First-principles data

* ordered Zr0.875Ti0.125TaC2 [P-1, #2]: r2SCAN density 10.20 g/cm³, cohesive energy 8.07 eV/atom, states at Fermi level 0.292 per eV per atom
* GaNi3Ge2 [P6/mmm, #191], (20-21) surface plane, non-spin-polarized: r2SCAN surface energy 1.4 J/m²
* PbSr2O4 [Pbam, #55]: r²SCAN+rVV10 density 6.84 g/cm³, energy above competing phases -39 meV/atom, cohesive energy 4.96 eV/atom
* Nb3AlB8 [P6/mmm]: r2SCAN volume 9 Å³ per atom
* Mg3ZnTe4 [I-42m]: r2SCAN electronic permittivity by r2SCAN 5.55
* Mo8VSc7Ba16O48 [I4/mmm, #139]: r²SCAN+U volume 14 Å³ per atom
* pyrochlore-type Sc2Si2O7: HSE06 calculated least direct gap 5.78 eV
* wurtzite LiBr [P63mc]: HSE06 calculated least direct gap 6.15 eV [measured: LiBr (NaCl structure, Fm-3m): band gap 7.6 eV]
* Y3GeS2 [P-3m1, #164]: r²SCAN+rVV10 calculated band gap 0.0 eV
* ordered Mg0.5Zn0.5SnAs2 [I-4, #82], Li_{i} center: the study of a defect (r²SCAN+rVV10, against HSE06's band edges) defect's formation energy in mid-gap, under the growth that favours it 0.29 eV, interstitial's formation energy in mid-gap, from its element -0.93 eV
* Al7Ba2Si [P-4m2, #115]: r2SCAN density 3.50 g/cm³, energy above competing phases 46 meV/atom, cohesive energy 3.64 eV/atom, states at Fermi level 0.21 per eV per atom
* Sc2SbTe [P63/mmc]: r2SCAN elongation of the equilibrium shape 1.23, flatness of the equilibrium shape 1, share of the equilibrium shape on its main form of face 49 %, mean surface energy of the equilibrium shape 0.77 J/m², formation energy of a 5 nm particle -1.113 eV per atom, sphericity of the equilibrium shape 0.94